DFT results

NiPdPtCr (F222), W$_\text{Cr}$ center, 1 in 8
functional: TM
DOS near E$_{F}$ (about ±0.4 eV): 0.963 states/eV per atom
spin polarization ratio near the Fermi energy: 10.36 %
total spin moment per cell: 1.498 μ_B
maximum local spin moment: 2.673 μ_B